First-principles data

Formula, Symmetry, Method, Incompressibility [GPa], experiment
RaSi5PN9, "Cc, #9", r²SCAN, 190, -
Mn12Tl3Al14, P4/mmm, r²SCAN, 63, -
Ni8Cu3Ga4Sn2Ge2, "R-3m, #166", r²SCAN, 151, -
InAlF6, R-3, r2SCAN+rVV10, 39, -
orthorhombic tricopper germanide, -, r²SCAN, 144, -
Rb2B3C13, "P6/mmm, #191", r²SCAN, 97, -
Na3InV2O8, Pnnm, r²SCAN, 80, -
Ge3Mo2O12, "P21/c, #14", r2SCAN+rVV10, 107, -
Sn(IO3)4, P-1, r2SCAN+rVV10, 42, -
Y2BeS4, "Pnma, #62", r²SCAN, 73, -
Al3AsS3, C2221, r2SCAN+rVV10, 49, -
Ni12O13, "C2/m, #12", r2SCAN+U+rVV10, 205, -
ruthenia (RuO2), "I4/m, #87", r²SCAN, 125, RuO2 (P42/mnm): bulk modulus = 270 GPa
OsTaO6, "Fm-3m, #225", r²SCAN, 236, -
LiTaIr3, "R-3m, #166", r²SCAN, 194, -
Al2WO6, "Pbcn, #60", r2SCAN+U, 239, -
K2V3O8, P4bm, r2SCAN+U, 42, -
LiZn5BeAl3As2S8, P1, r²SCAN, 70, -
Ni3SiP12, "R-3, #148", r²SCAN, 116, -
NbMoN3, Cmcm, PBEsol, 301, -
La3Al5O12 garnet, -, r²SCAN, 172, -
double perovskite Cs2NaBiBr6, -, r2SCAN+rVV10, 20, -
Li3AlVS4, "P21/m, #11", r2SCAN+rVV10, 54, -
Nb8N9, "I-4m2, #119", r²SCAN, 328, -
Ba21OSe6S8F12, "P31m, #157", r²SCAN, 45, -
lithium hexafluoroniobate (LiNbF6), "R-3, #148", r2SCAN+rVV10, 21, -
silver chromium thiophosphate (AgCrP2S6), "P2/c, #13", r2SCAN+rVV10, 32, -
Hf2N2Te, "Immm, #71", r²SCAN, 124, -
Y5TaWO12, "P-1, #2", r²SCAN, 167, -
CsTa14Si14N35, "P-3, #147", r²SCAN, 86, -
PbSn6GeTe8, "Fm-3m, #225", r2SCAN+rVV10, 47, -
bismuth scandium oxide (BiScO3), "Pnma, #62", r²SCAN, 104, -